DFT results

Q: What does GAM give for indium bismuthide (InBi) (I4/m, tetragonal)?
A: The calculated band gap is 0.00 eV.

Q: What does r²SCAN give for Sb substituting for Po in NaLiPo (P4/nmm) (1 in 8) (remark: doubtful)?
A: The net spin moment of the cell is 0.333 μB and the largest spin moment on one atom is 0.119 μB.

Q: What does r²SCAN give for Mn substituting for Ag in ScAgSn2Se4 (P2/m) (1 in 4)?
A: The lattice constant a is 7.059 Å, the lattice constant b is 4.066 Å, the lattice constant c is 7.206 Å, the mean distance from the doped site to its 6 nearest neighbours is 2.749 Å and the change in volume per atom is -0.237 %.

Q: What does DD-RSH-CAM give for As-site Sn in NaScAs<sub>2</sub>O<sub>7</sub> (C2, monoclinic) (25% Sn-doped) (remark: doubtful)?
A: The calculated widest gap near the Fermi level is 5.415 eV.

Q: What does r2SCAN+rVV10 give for In-site Sn (site 3 of 3) in Sc<sub>4</sub>In<sub>3</sub>N<sub>7</sub> (Imm2, orthorhombic) (1-in-6 replacement)?
A: The substitution energy is 0.99 eV.

Task: estimate the HISS result for a (010)-oriented Ga<sub>3</sub>Al<sub>2</sub>P<sub>4</sub>Sb surface (Cm, monoclinic) (3.9 Å slab).
Answer: electron affinity 3.50 eV

Task: estimate the HSE result for Hf2VGe2 (P4/mbm).
Answer: density of states within about 0.4 eV of the Fermi level 0.405 states/eV per atom, elastic constant C11 -175.9 GPa, elastic constant C12 558.0 GPa, elastic constant C13 102.1 GPa, elastic constant C33 256.3 GPa and elastic constant C44 126.2 GPa

Task: estimate the HSE result for the (001) surface of FrGaS2 (C2/c) (10.9 Å film).
Answer: ionization potential 5.86 eV

Q: What does PET-MAD-S 1.6 (machine-learned potential) give for calcium nitride fluoride (Ca<sub>2</sub>NF) (Fd-3m, cubic)?
A: The shear modulus (Hill average) is 51.85 GPa, the Young's modulus (Hill average) is 125.8 GPa, the elastic constant C11 is 130.4 GPa, the elastic constant C12 is 44.65 GPa, the elastic constant C44 is 58.88 GPa and the Poisson's ratio (Hill average) is 0.214.

Task: estimate the DFT-LDA result for Cl substituting for O (site 6 of 8) in Hf2WTiO8 (Pm) (1 in 16).
Answer: largest spin moment on one atom 0.585 μB

Q: What does GGA-PBEsol give for a neutral Ni vacancy in thiospinel nickel cobalt sulfide (28-atom supercell)?
A: The density of states within about 0.4 eV of the Fermi level is 0.578 states/eV per atom.

Q: What does PET-OMat-S (machine-learned potential) give for RuCo<sub>4</sub>Al<sub>4</sub>Si (Amm2, orthorhombic)?
A: The bulk modulus is 188 GPa.